- InGaS<sub>2</sub>Se (space group Cm), (010) surface, 3.8 Å slab: hybrid DFT (HSE06) computed band gap E<sub>g</sub> 3.19 eV
- Ti3Te4 (space group C2/m), (110) surface, 3.6 Å film: hybrid DFT (HSE06) (remark: doubtful) computed band gap E<sub>g</sub> 0.41 eV
- VMnCoSi (space group F-43m), (110) surface, 5.9 Å slab: DFT (PBEsol) computed band gap E<sub>g</sub> 0.00 eV
- BaCaAs<sub>2</sub> (space group P-6m2): DFT (r2SCAN) computed band gap E<sub>g</sub> 0.22 eV
- HfCoAl<sub>2</sub> (space group Cmcm), (001) surface, 13.2 Å slab: DFT (r2SCAN) computed band gap E<sub>g</sub> 0.00 eV
- FeAsP (space group P2/m): MS0 computed band gap E<sub>g</sub> 0.66 eV
- Cs<sub>2</sub>PtH<sub>4</sub> (space group P4<sub>2</sub>/mnm), (100) surface, 15.2 Å slab: HSE12s computed band gap E<sub>g</sub> 3.97 eV
- Ge<sub>3</sub>Si (space group I-42d): DFT (PBEsol) computed band gap E<sub>g</sub> 0.42 eV
- CaIn<sub>2</sub>Bi<sub>2</sub> (space group P6<sub>3</sub>/mmc): DFT (r2SCAN) computed band gap E<sub>g</sub> 0.00 eV
- CuAgAs2O4 (space group P1): PBEsol+D3(BJ) computed band gap E<sub>g</sub> 1.98 eV
- Nb<sub>2</sub>Pt, (101) surface slab, around 12 angstroms thick, outermost niobium swapped out for hafnium: DFT (r2SCAN) computed band gap E<sub>g</sub> 0.00 eV
- Y<sub>4</sub>Ru<sub>3</sub>Ni (space group I4/mmm), (100) surface, 11.9 Å slab: DFT (PBEsol) computed band gap E<sub>g</sub> 0.00 eV